With GGA-PBEsol, we obtain for monoclinic aluminum niobate (remark: doubtful) an orientationally averaged effective hole mass (harmonic average) of 2.886 mₑ. Calculations on In2HfGeO7 (space group Cm, No. 8) with GGA-PBE (remark: doubtful) yield an orientationally averaged effective hole mass (harmonic average) of 2.147 mₑ. Calculations on K4BePAs (space group R3m, No. 160) (sheared by +3.38% between the [1-100] and [0001] axes) with GLLB-SC (remark: doubtful) yield an orientationally averaged effective hole mass (harmonic average) of 3.528 mₑ. Calculations on Cs4BiTaCl12 (space group R-3m, No. 166) with PW91 yield an orientationally averaged effective hole mass (harmonic average) of 3.372 mₑ. Calculations on LuPO4 (space group I41/amd) (on the lattice of LuVO4) with r²SCAN+rVV10 (remark: doubtful) yield an orientationally averaged effective hole mass (harmonic average) of 2.946 mₑ. Calculations on titanium disulfide (space group Pca2_1, No. 29) (at the lattice parameters of HfS2) with DFT-LDA yield an orientationally averaged effective hole mass (harmonic average) of 0.532 mₑ. With r²SCAN, we obtain for YSc2N3 (space group C2/c, No. 15) an orientationally averaged effective hole mass (harmonic average) of 0.362 mₑ. Calculations on SrPbTi2O6 (space group Pmm2, No. 25) with GGA-PBE (remark: doubtful) yield an orientationally averaged effective hole mass (harmonic average) of 1.451 mₑ. Calculations on Zr3Si5C8 (space group P-4, No. 81) (+1.5% (100) biaxial strain, out-of-plane dimension fixed) with MS2 yield an orientationally averaged effective hole mass (harmonic average) of 0.882 mₑ, a total energy per atom referenced to zero strain of 6.542 meV atom⁻¹ and a mean in-plane stress σ∥ (positive = tensile) of 5.734 GPa. Calculations on HfSnS2Se2 (space group C2, No. 5) with GGA-PBEsol yield an orientationally averaged effective hole mass (harmonic average) of 0.798 mₑ, a VRH shear modulus G of 6.97 GPa, a polycrystalline Young's modulus (Hill) of 17.57 GPa, a Poisson's ratio (Hill) of 0.261 and a longitudinal sound velocity vl (polycrystalline) of 2.088 km/s. Calculations on GaAlSb2 (space group P-4m2, No. 115) with LAK yield an orientationally averaged effective hole mass (harmonic average) of 0.121 mₑ. With GGA-PBEsol, we obtain for HZO (space group P2_1/m, No. 11) (-1.5% isotropic strain within the (010) plane) (remark: doubtful) an orientationally averaged effective hole mass (harmonic average) of 1.649 mₑ.